First-principles data

Task: estimate the r2SCAN meta-GGA result for EuHo2S4 [Pnma].
Answer: M_tot (excl. Ho 4f) 0.00 μB per formula unit